Computed values

| Compound | Symmetry | Case | Theory | Remark | Result | measured |
|---|---|---|---|---|---|---|
| ordered Mg$_{0.2}$Zn$_{0.8}$Pt | P4/mmm | - | SevenNet-0 (machine-learned potential) | without LO-TO splitting | maximum zone-center phonon frequency (no LO-TO splitting) 288 1/cm | - |
| monoclinic V6C5 | C2/m | neutral C vacancy (site 3 of 3), 33-atom cell | vdW-DF-cx | - | electronic density of states near the Fermi level (within about 0.4 eV) 0.550 states/eV per atom | - |
| Ca$_4$O$_3$F$_2$ | C2/m | substitutional Cl impurity at the O site (ClO) (6-fold site), 1 out of 9 | DFT-PBEsol | - | maximum atom-resolved spin moment 0.037 Bohr magnetons | - |
| In6AsP5 | P31m | - | DFT (LDA) | - | harmonic average of the effective mass of holes over crystal directions 0.088 m₀ | - |
| Pb$_4$SnS$_5$ | C2/m | - | DFT-HSE06 | - | calculated minimum direct band gap 0.589 eV | - |
| Li$_3$TaO$_4$ | P2/c | substitutional N impurity at the O site (NO) (5-fold site), 1 out of 16 | DFT-r2SCAN | doubtful | total spin magnetic moment of the cell 1 Bohr magnetons | - |
| rhombohedral β-CuCNS | - | substitutional Sb impurity at the S site (SbS), 1 out of 8 | DFT-HSE06 | - | calculated largest gap near E$_F$ 2.414 eV; calculated energy separation between the highest filled and lowest empty states 0.000 eV | CuCNS (β, R3m): optical gap 3.6 eV (p-type, absorption edge at 345 nm, diffuse reflectance) |
| Cd$_6$Sn$_2$S$_4$Te$_3$Se | Fmm2 | - | DFT-PBEsol | doubtful: the cell and its end members may not have kept one structure | Cd$_3$SnS$_2$Se$_2$–Cd$_3$SnS$_2$Te$_2$ mixing energy (Pmm2 endmembers as reference) 3.684 meV/atom | - |
| M-type GdTaO$_4$ | - | substitutional La impurity at the Gd site (LaGd), 1 out of 4 | DFT-PBEsol | - | substitutional energy 0.15 eV | - |
| Hf$_2$Nb$_2$S$_5$Te$_3$ | Pm | substitutional Bi impurity at the Te site (BiTe) (site 3 of 3), 1 out of 6 | HISS | doubtful: the average over energy may be far from the value at the Fermi level itself, and can even change the other way | electronic density of states near the Fermi level (within about 0.4 eV) 0.359 states/eV per atom | - |
| anti-ThCr2Si2-type Gd$_2$BiO$_2$ | - | substitutional Ce impurity at the Gd site (CeGd), dopant: Ce, 25% | DFT-PBEsol | doubtful | spin polarization P close to the Fermi level 4.29 % | - |
| BaTiS$_4$ | C2/c | - | DFT-PBEsol | doubtful | average electron effective mass 2.37 m₀ | - |
| ordered Sn$_{0.25}$Si$_{0.25}$Ge$_{0.5}$ | P$\bar{4}$m2 | neutral vacant Sn site (VSn), supercell size: 32 atoms, reference: pure elements | PET-OMAD-S (machine-learned potential) | - | formation enthalpy 1.85 eV | - |
| Nb$_5$Se$_4$ | I4/m | substitutional Ta impurity at the Nb site (TaNb) (12-fold site), 1 out of 15 | rev-vdW-DF2 | doubtful: the average over energy may be far from the value at the Fermi level itself, and can even change the other way | electronic density of states near the Fermi level (within about 0.4 eV) 0.574 states/eV per atom | - |
| Pd$_8$Cd$_5$Au$_3$Bi$_2$ | Cm | - | MACE-MPA-0 (machine-learned potential) | - | enthalpy of formation -0.25 eV per atom | - |
| SnGeSi$_4$N$_8$ | I$\bar{4}$ | neutral vacant Sn site (VSn), simulation box of 56 atoms | DFT-r2SCAN | - | total spin magnetic moment of the cell 4 Bohr magnetons | - |
| Nb3Te | Pm-3n | Se substituting for Te, 6.25% Se | DFT-r2SCAN | - | electronic density of states near the Fermi level (within about 0.4 eV) 0.517 states/eV per atom | - |
| Ca$_3$Pd$_2$In$_3$Ge | P$\bar{6}$2m | (10$\bar{1}$0)-oriented surface, thickness t = 6.6 Å | vdW-DF-cx | doubtful | electronic density of states near the Fermi level (within about 0.2 eV) 0.511 states/eV per atom | - |
| MnFe2Ni3 | C2/m | - | DFT-r2SCAN | - | average volume per atom 11.7 Å3/atom | - |
| wurtzite InP | P6$_3$mc | - | SOGGA | - | G$_{Hill}$ 31.38 GPa; VRH Young's modulus 81.72 GPa; C11 114.0 GPa; C12 51.26 GPa; C13 39.12 GPa; C33 132.3 GPa | InP (F-43m): shear modulus 34 GPa, Young's modulus 89 GPa |
| MgY$_2$ | P4/mmm | - | DFT-r2SCAN | - | electronic density of states near the Fermi level (within about 0.2 eV) 1.276 states/eV per atom | - |
| Co$_3$C$_2$Se$_2$O$_{10}$ | C2/m | substitutional Ir impurity at the Co site (IrCo) (site 1 of 2), 1 out of 6 | r²SCAN+rVV10 | - | total spin magnetic moment of the cell 14 Bohr magnetons; maximum atom-resolved spin moment 2.627 Bohr magnetons | - |
| Ru$_2$AlP | Cmcm | (100)-oriented surface, thickness t = 4.6 Å | DFT-PBEsol | - | calculated energy gap 0.00 eV | - |
| CaAu$_4$Cd$_2$ | I4/mmm | (100)-oriented surface, thickness t = 10.6 Å | DFT-PBEsol | - | work function 4.64 eV | - |
| AgBr | - | (110) slab, approx. thickness 14 Å, Rb instead of the outermost Ag | DFT (LDA) | - | ionization energy 1.95 eV | - |
| Si7C4Ge3 | R3 | neutral Si vacancy (next to 3 C), 42-atom cell, from the pure elements | DFT-r2SCAN | - | formation enthalpy 2.92 eV | - |
| Y$_3$AsS$_2$ | Immm | (100)-oriented surface, thickness t = 3.9 Å | r²SCAN+rVV10 | - | electronic density of states near the Fermi level (within about 0.2 eV) 0.857 states/eV per atom | - |
| MoVSeTe$_3$ | C2/m | - | rVV10 | - | enthalpy of formation -0.27 eV per atom | - |
| D0a NbPt$_3$ | - | (100)-oriented surface, thickness t = 4.6 Å | DFT (LDA) | - | work function 5.63 eV | - |
| VAu$_6$Cu | Pmmm | substitutional Ag impurity at the Cu site (Ag$_{Cu}$), 1 out of 4 | DFT-r2SCAN | - | substitutional energy -0.21 eV | - |
| α-Li$_7$VN$_4$ | - | - | DFT-HSE06 | - | calculated largest gap near E$_F$ 3.470 eV; calculated energy separation between the highest filled and lowest empty states 3.470 eV | - |
| ordered Cs$_{0.2}$Rb$_{0.8}$Br | I4/mmm | (001)-oriented surface, thickness t = 17.3 Å | optB88-vdW | - | EA 1.95 eV | - |